Simulation summary

At the r2SCAN level, Pd15AuSn4 (P4/mmm) shows a Re(ε) at 633 nm of -7.3 and an Im(ε) at 633 nm of 28. At the r2SCAN level, MgIr3B (P-62m) shows a Re(ε) at 633 nm of 3.7 and an Im(ε) at 633 nm of 24. At the r2SCAN level, VFeRuGe (F-43m) shows a Re(ε) at 633 nm of 7.1 and an Im(ε) at 633 nm of 28. At the r2SCAN level, Ca2Pd5Zn4 (Fmmm) shows a Re(ε) at 633 nm of -6.7 and an Im(ε) at 633 nm of 15. According to r2SCAN, WRu5 (Amm2) has a Re(ε) at 633 nm of 3.4 and an Im(ε) at 633 nm of 45. According to r2SCAN, Y3P2Se (I4/mmm) has a Re(ε) at 633 nm of 6.9 and an Im(ε) at 633 nm of 3.5. According to r2SCAN, Ti2Ni9Cu (P4/mmm) has a Re(ε) at 633 nm of -8.2 and an Im(ε) at 633 nm of 33. According to r2SCAN, AgAl7 (Fmmm) has a Re(ε) at 633 nm of -37 and an Im(ε) at 633 nm of 33. According to r2SCAN, La2MgAl2 (P4/mbm) has a Re(ε) at 633 nm of -2.6 and an Im(ε) at 633 nm of 20. At the r2SCAN level, Pd3Pt4Al2 (C2/m) shows a Re(ε) at 633 nm of -8.8 and an Im(ε) at 633 nm of 28. According to r2SCAN, ZrCr2Al4 (I4/mmm) has a Re(ε) at 633 nm of 5.9 and an Im(ε) at 633 nm of 23. According to r2SCAN, Zr4NS (I4_1md) has a Re(ε) at 633 nm of 3.6 and an Im(ε) at 633 nm of 20. According to r2SCAN, Sc4Rh2Ir (R-3m) has a Re(ε) at 633 nm of -5.8 and an Im(ε) at 633 nm of 17. According to r2SCAN+rVV10, LaScAs (P4/nmm) has a Re(ε) at 633 nm of 4.9 and an Im(ε) at 633 nm of 11. At the r2SCAN level, Sc5Ni4Ge4Si2 (Immm) shows a Re(ε) at 633 nm of 6.1 and an Im(ε) at 633 nm of 22. At the r2SCAN level, ScNi2Al3 (P6/mmm) shows a Re(ε) at 633 nm of 0.58 and an Im(ε) at 633 nm of 12.